Computed values

With r2SCAN+rVV10, we obtain for a C atom (bonded to 3 H and Ga, and to Zn of the surface) of intact adsorbed GaMe3 on InGaZnO₄ (amorphous, bare surface) (coverage 0.86 × 10¹⁴ cm⁻²) (remark: one small patch, and a learned potential made the glass; at best metastable, as a reacted form is lower) a C-H bond length (min) of 1.09 Å, a d_max(C–H) of 1.10 Å, a carbon–gallium bond length of 2.08 Å, an adsorbate–surface C–Zn bond length of 2.32 Å and a vertical offset Δz from the highest non-H atom of the pre-adsorption surface of 0.5 Å.

Calculations on a C atom (bonded to 3 H and N; one of 4 alike) of intact adsorbed Hf(NEtMe)4 on clean monoclinic ZrO₂(-111) surface (coverage 0.75 × 10¹⁴ cm⁻²) with r2SCAN+rVV10 yield a C-H bond length (min) of 1.09 Å, a d_max(C–H) of 1.10 Å, a carbon–nitrogen bond length of 1.46 Å and a vertical offset Δz from the highest non-H atom of the pre-adsorption surface of 1.7 Å.

With r2SCAN+rVV10, we obtain for a C atom (in C5H16NSi2; bonded to 3 H and Si; one of 5 alike) of reacted SiMe3(NHSiMe3) (split into C5H16NSi2 (on Ru) and CH3 (on Ru)) on clean Ru(0001) (coverage 0.99 × 10¹⁴ cm⁻²) (remark: other products may be lower) a C-H bond length (min) of 1.09 Å, a d_max(C–H) of 1.10 Å, a carbon–silicon bond length of 1.86 Å and a vertical offset Δz from the highest non-H atom of the pre-adsorption surface of 3.4 Å.

With r2SCAN+rVV10, we obtain for a C atom (in C2H5Cl2HfO2; bonded to 2 H, O and C; one of 2 alike) of the adsorbed product of the step O-HfCl3* + glycol → O-HfCl2(OCH2CH2OH)* + HCl (earlier: HfCl4 binds at O-H and loses Cl as HCl) on α-cristobalite SiO2(101) with 4.9 single silanols per nm² (coverage 0.61 per nm²) (remark: the product may have lower forms) a C-H bond length (min) of 1.09 Å, a d_max(C–H) of 1.10 Å, a carbon–oxygen bond length of 1.41 Å, a C-C bond distance of 1.51 Å and a vertical offset Δz from the highest non-H atom of the pre-adsorption surface of 1.7 Å.

Calculations on a C atom (bonded to 2 H and 2 C) of intact adsorbed (2,4-dimethylpentadienyl)(ethylcyclopentadienyl)ruthenium on clean (110)-oriented RuAl surface (coverage 1.00 × 10¹⁴ cm⁻²) with r2SCAN+rVV10 (remark: partly dissociated, with a bond stretched by over 18%) yield a C-H bond length (min) of 1.09 Å, a d_max(C–H) of 1.12 Å, a shortest C–C bond of 1.49 Å, a longest C–C bond length of 1.53 Å and a vertical offset Δz from the highest non-H atom of the pre-adsorption surface of 3.0 Å.